## Sr₃Ca₅N₄F₄ [Cm]
SOGGA11 results
E_form: -1.66 eV per atom

## Mn₂Pb [P6₃/mmc]
DFT-LDA results
near-Fermi-level density of states (DOS, window half-width ≈ 0.4 eV): 1.035 states/eV per atom
degree of spin polarisation around E_F: -32.23 %
maximum site-projected spin moment: 2.889 μB

## BeMg₄SSe₄ [R3m]
PET-OMat-S (machine-learned potential) results
lowest q = 0 optical phonon frequency ν_opt (minus sign if imaginary): 33.85 cm-1

## RaCd₂Sb₂ [P3̄m1], at 6 gigapascals
DFT (PBEsol) results
lowest q = 0 optical phonon frequency ν_opt (minus sign if imaginary): 43.24 cm-1

## Hf2RuRh [Fm-3m]
MS-PBEl results
calculated energy gap: 0.00 eV

## CdSn₂I₆ [C2/m], ε_[100] = -0.5%, uniaxial
r2SCAN+rVV10 results
lattice constant a: 15.94 Å
unit-cell edge length b: 4.391 Å
length of lattice vector c: 10.38 Å
mass density: 5.234 g/cc
average nearest-neighbor distance ⟨d_NN⟩: 3.078 Å
shortest bond length from Cd to its first coordination sphere: 3.003 Å

## MgAgPtZn [F4̄3m]
hybrid DFT (HSE06) results
calculated energy gap: 0.00 eV

## ZrAuCuIn [F4̄3m]
hybrid DFT (HSE06) results
near-Fermi-level density of states (DOS, window half-width ≈ 0.2 eV): 0.316 states/eV per atom
⟨v_F⟩: 7.475 10⁵ m/s
polycrystalline shear modulus in the Voigt-Reuss-Hill approximation: 40.38 GPa
Hill-averaged Young's modulus: 109.8 GPa
C11: 154.3 GPa
C12: 117.8 GPa